a trigonal Pb2CdSTe2(10-10) slab (P-3m1) (11.3 Å thick layer) was studied in vdW-DF-cx (remark: doubtful: it includes the strain energy of another functional's geometry), where its surface energy per unit area equals 0.57 J/m².